DFT results

formula & system & theory & remark & ¹¹⁵In quadrupole coupling C_Q (eQV_zz/h) [MHz] \\
\hline
a-In-Zn-O (cation ratio In:Zn = 1:3) & In atom (bonded to 5 O at 2.10 to 2.20 Å), non-defective cell, melt-quench realization 7 & r2SCAN with semicore states & such values missed their lab check, which had only other elements; a learned potential made the glass & -88 \\